- tetragonal PbZnO$_{2}$ in P4mm, no. 99: rVV10 (remark: doubtful) hole mass (harmonic mean over directions) 0.873 m_e
- trigonal ordered InSe$_{0.5}$S$_{0.5}$ in P3m1, no. 156, free-standing 2D crystal, 2-layer-thick film: vdW-DF-C09 hole mass (harmonic mean over directions) 3.073 m_e
- Ti2GeSiO8 in C2: LDA (remark: doubtful) hole mass (harmonic mean over directions) 2.165 m_e
- Y3AlO6 in Cmc21: r2SCAN (remark: doubtful) hole mass (harmonic mean over directions) 1.738 m_e
- monoclinic In$_{2}$AlP$_{2}$As in Cm, no. 8: PBEsol hole mass (harmonic mean over directions) 0.165 m_e
- monoclinic ordered Na$_{0.5}$Li$_{0.5}$S in C2/m, no. 12: PBE (remark: doubtful) hole mass (harmonic mean over directions) 1.319 m_e
- InGaS2 in R3m, sheet, 2 layers: PBE+D3(BJ) hole mass (harmonic mean over directions) 3.791 m_e
- cubic spinel ZnIn$_{2}$S$_{4}$: SCAN hole mass (harmonic mean over directions) 0.980 m_e
- rhombohedral SnHfO$_{3}$ in R-3, no. 148, free-standing 2D crystal, 2-layer-thick film: LDA hole mass (harmonic mean over directions) 0.675 m_e
- tetragonal Ge$_{2}$CO$_{2}$ in I-4m2, no. 119: PBE+D3 (remark: doubtful: differences from other cells or methods may come from unequal k-meshes, smearings or other settings) hole mass (harmonic mean over directions) 0.697 m_e
- HgSbSeS$_{2}$, free-standing 2D crystal: PBEsol hole mass (harmonic mean over directions) 0.472 m_e, energy of mixing from HgSbS3 and HgSbSe3 as such sheets 5.998 meV/atom
- orthorhombic In$_{2}$GaP$_{3}$ in Cmc2$_{1}$, no. 36: LDA hole mass (harmonic mean over directions) 0.175 m_e, shear modulus (Hill average) 39.48 GPa, Young's modulus (Hill average) 101.1 GPa, highest zone-centre vibration of the computed cell 368.5 cm⁻¹, energy of mixing from GaP and InP in the P63mc structure 5.727 meV/atom, Poisson's ratio (Hill average) 0.280
- monoclinic GaScAl$_{2}$O$_{6}$ in P2$_{1}$/c, no. 14: PBE hole mass (harmonic mean over directions) 1.341 m_e, shear modulus (Hill average) 41.70 GPa, Young's modulus (Hill average) 115.4 GPa, highest zone-centre vibration of the computed cell 771.1 cm⁻¹
- Al8AsP3Sb4 in I-4m2: PBE hole mass (harmonic mean over directions) 0.219 m_e, energy of mixing from Al2AsSb and Al2PSb in the P-4m2 structure 1.429 meV/atom
- monoclinic ordered Sn$_{0.25}$Ge$_{0.25}$Si$_{0.5}$O$_{2}$ in C2, no. 5: LDA hole mass (harmonic mean over directions) 2.946 m_e
- orthorhombic NbSbO$_{5}$ in Cmc2$_{1}$, no. 36: PBE (remark: doubtful) hole mass (harmonic mean over directions) 3.144 m_e
- monoclinic Se$_{5}$S in C2, no. 5: PBE+D3(BJ) hole mass (harmonic mean over directions) 0.302 m_e, shear modulus (Hill average) 16.34 GPa, Young's modulus (Hill average) 40.20 GPa, highest zone-centre vibration of the computed cell 295.9 cm⁻¹, Poisson's ratio (Hill average) 0.230
- ordered TiNCl0.5Br0.5 in Pmm2: PBE+D3(BJ) (remark: doubtful) hole mass (harmonic mean over directions) 0.296 m_e
- cubic ordered AlAs$_{0.75}$P$_{0.25}$ in P-43m, no. 215: PBEsol hole mass (harmonic mean over directions) 0.257 m_e, shear modulus (Hill average) 40.97 GPa, Young's modulus (Hill average) 104.2 GPa, highest zone-centre vibration of the computed cell 394.9 cm⁻¹, energy of mixing from AlP and AlAs in the F-43m structure 5.049 meV/atom, Poisson's ratio (Hill average) 0.271
- orthorhombic In$_{2}$VPO$_{8}$ in Amm2, no. 38: PBEsol (remark: doubtful) hole mass (harmonic mean over directions) 1.683 m_e
- monoclinic ordered Ge$_{1.5}$Sn$_{1.5}$N$_{4}$ in Pm, no. 6: PBE (remark: doubtful) hole mass (harmonic mean over directions) 1.603 m_e
- CdCl2 in P-4m2: PBE+D3(BJ) hole mass (harmonic mean over directions) 1.099 m_e
- monoclinic ordered Mg$_{0.5}$Cd$_{0.5}$Cl$_{2}$ in C2/m, no. 12: GLLB-SC (remark: doubtful) hole mass (harmonic mean over directions) 1.630 m_e
- SrPbNiWO6 in F-43m: r2SCAN (remark: doubtful) hole mass (harmonic mean over directions) 0.706 m_e